DFT results

According to r²SCAN on HSE06 geometries, Al on Zr's site next to a vacancy of O in monoclinic ZrO2 (space group P21/c) (charge 0, spin 1/2, on the O site with 3 Zr at a mean 2.09 Å, about C1 symmetry, nucleus: Zr with 6 O at 2.04 to 2.29 Å, 3.45 Å from the atom with the most spin) (remark: not checked against measurements) has a quadrupolar coupling constant of ⁹¹Zr of -51.5 MHz.